Crystal, Case, Method, Remark, Result
β-Si3N4(0001) with 6.0 × 10¹⁴ F/cm² and 6.0 × 10¹⁴ NH/cm², "etch step (*N)2(*NH)SiF + H2O(g) → (*N)(*NH)SiF(OH) + *NH (H2O breaking the Si-N back bond (to *N)), 1.50 nm² supercell", r²SCAN+rVV10, not checked against measurements, initial-state adsorption energy E_ad (negative for binding) -0.45 eV; reaction energy from separated reactants to product 0.65 eV; net energy change from non-interacting reactants to product at the preferred site among those tested 0.01 eV
α-cristobalite SiO2(101) with a single-silanol density of 4.9 nm⁻², "reaction O-SiH2(NHtBu)* + iPrOH → O-SiH2(OiPr)* + tBuNH2 (co-reactant's ligand exchange; following O-H* + SiH2(NHtBu)2 → O-SiH2(NHtBu)* + tBuNH2; the grafted Si is bonded to one O of the surface), 1.63 nm² surface cell", RPBE//r²SCAN+rVV10, not checked against measurements, "reactant E_ad (negative for exothermic adsorption) -0.23 eV; reaction energy from separated reactants to separated products -0.37 eV; reaction energy at the best site found, after byproduct desorption and relative to the separated reactants -0.43 eV"
H-covered Ge(111) with one adatom bound to each topmost Ge, "etch step (*Ge)3GeH + MeOH(g) → (*Ge)3Ge(OCH3) + H2(g) (MeOH replacing H), 1.25 nm² supercell", r²SCAN+rVV10, not checked against measurements, initial-state adsorption energy E_ad (negative for binding) -0.21 eV; reaction energy from separated reactants to separated products -0.14 eV; ΔE (separated reactants → adsorbed products) -0.19 eV; desorption energy of the gas-phase product 0.05 eV
2×1-reconstructed Si(100) surface with each dimer atom capped by a single hydrogen atom, "reaction Si-H* + GeBr4 → Si-GeBr3* + HBr (ligand exchange on a hydrogen-ended surface), 1.18 nm² surface cell", HSE06-D3(BJ)//r²SCAN+rVV10, not checked against measurements, "reactant E_ad (negative for exothermic adsorption) -0.62 eV; reaction energy from separated reactants to separated products -0.49 eV; energy of the adsorbed products relative to the separated reactants, prior to desorption -0.72 eV; gaseous product desorption energy 0.23 eV"